Computed values

Task: estimate the ωB97M-V without VV10//ωB97X-D3(BJ) result for gaseous InMe2(O2CH) (name: (formato)dimethylindium).
Answer: μ$_{tot}$ 1.38 D

Q: What does rev-vdW-DF2 give for the elementary step SiFI* + * → SiF* + I* on tetragonal WSi$_{2}$(112) with Si termination (remark: this method missed its lab check; the saddle is mainly another motion than the bond's breaking)?
A: The activation energy (E$_{a}$) relative to the adsorbed reactant state is 0.06 eV.

Q: What does scalar-relativistic CCSD(T) give for an isolated pair of neutral N and Bi atoms (lowest electronic state found, relative to the separate atoms) (remark: not checked against measurements; lacks spin-orbit coupling, which matters here)?
A: The interaction energy at a separation of 0.8 Å is 194.7 eV, the interaction energy at a separation of 0.9 Å is 122.6 eV, the interaction energy at a separation of 1 Å is 78.15 eV, the interaction energy at a separation of 1.1 Å is 48.64 eV, the interaction energy at a separation of 1.2 Å is 28.99 eV and the interaction energy at a separation of 1.3 Å is 16.16 eV.

Task: estimate the PBE0-D3(BJ)//ωB97X-D3(BJ) result for the gas-phase dissociative ionization e⁻ + Ni(C2Me2)(CO)2 → Ni(C2Me2)(CO) + CO⁺ + 2 e⁻ (C2Me2: 2-butyne) (remark: not checked against measurements).
Answer: thermodynamic threshold energy at 0 K 15.69 eV